Calculated properties

TiNbC2 [P4/mmm], (110) surface, 11.0 Å film
functional: PBE
remark: doubtful: it includes the strain energy of another functional's geometry
surface energy γ: 1.43 J/m²

gallium orthoniobate [Cmmm], (010)-oriented surface, 13.4 Å slab
functional: RPBE
remark: doubtful: it includes the strain energy of another functional's geometry
surface energy γ: 0.00 J/m²

ZrNiSi2 [Pmn2_1], (010)-oriented surface, 11.3 Å slab
functional: PBEsol
surface energy γ: 2.31 J/m²

In2AlP2As [Cm], (010)-oriented surface, 8.2 Å slab
functional: PBE+D3
remark: doubtful: it includes the strain energy of another functional's geometry
surface energy γ: 0.81 J/m²

D1a MoNi4, (110)-oriented surface, 12.2 Å slab
functional: PET-OMat-S (machine-learned potential)
surface energy γ: 2.57 J/m²

corundum divanadium trioxide [R-3c], (0001)-oriented surface, 9.5 Å slab
functional: PBEsol
surface energy γ: 1.89 J/m²

ordered PdGe0.5Si0.5 [Pmn2_1], (100)-oriented surface, 6.9 Å slab
functional: PBEsol
surface energy γ: 1.46 J/m²

chalcopyrite copper indium ditelluride, (110)-oriented surface, 8.7 Å slab
functional: PBEsol
surface energy γ: 0.37 J/m²